Simulation summary

Y4GeBiSe2 (P2/m) by HISS => N(E) within ~0.4 eV of E_F 0.231 states/eV per atom
Ru4Zn2GaGe (P4/mmm), Al substituting for Ge, 1 in 4 by r2SCAN => N(E) within ~0.4 eV of E_F 0.991 states/eV per atom
ZrPtPd2 (P4/mmm) by optB88-vdW (remark: doubtful: the average over energy may be far from the value at the Fermi level itself, and can even change the other way) => N(E) within ~0.4 eV of E_F 0.509 states/eV per atom
D024 TiPt3 (P63/mmc), Cd substituting for Pt (site 2 of 2), 8.33% Cd by LDA (VWN) => N(E) within ~0.4 eV of E_F 0.699 states/eV per atom